C6Ta4TiW (C2/m, no. 12), +2.4% biaxial strain in the (100) plane, other dimensions held by vdW-DF-cx -> density of states within about 0.4 eV of the Fermi level 0.346 states/eV per atom, energy relative to the unstrained cell 28.83 meV/atom, mean in-plane stress, positive in tension 16.95 GPa
AlCo (P6_3/mmc, no. 194), no spin by DFT (r2SCAN) -> density of states within about 0.4 eV of the Fermi level 0.895 states/eV per atom, energy relative to the ferromagnetic start 87.34 meV per Co atom
bunsenite (NiO) by PBE+rVV10L (remark: not the ground state) -> density of states within about 0.4 eV of the Fermi level 0.566 states/eV per atom, spin polarisation near the Fermi level -13.26 %, largest spin moment on one atom 1.485 μB [experiment: ordered moment = 2 μB (rock salt, for Ni)]
CoO4SrY (Cmmm, no. 65), Amm2 order with 67% unlike pairs by DFT (LDA) (remark: doubtful) -> density of states within about 0.4 eV of the Fermi level 0.415 states/eV per atom, spin polarisation near the Fermi level -35.38 %
WTi3S3Se5 (Pm), +2.25% biaxial strain in the (001) plane, other dimensions held by PBE+D3(BJ) -> density of states within about 0.4 eV of the Fermi level 0.552 states/eV per atom, energy relative to the unstrained cell 10.53 meV/atom, mean in-plane stress, positive in tension 4.022 GPa
Ti5S7Se3 (P3m1) by r²SCAN+D3(BJ) -> density of states within about 0.4 eV of the Fermi level 0.198 states/eV per atom
Pt3Se8Zr (P2/m, no. 10), +1.6% biaxial strain in the (001) plane, other dimensions held by PBE+D3(BJ) -> density of states within about 0.4 eV of the Fermi level 0.262 states/eV per atom, energy relative to the unstrained cell 5.777 meV/atom, mean in-plane stress, positive in tension 2.630 GPa
La7Ni3 (P63mc), +2% biaxial strain in the (10-10) plane, other dimensions held by DFT (r2SCAN) -> density of states within about 0.4 eV of the Fermi level 1.069 states/eV per atom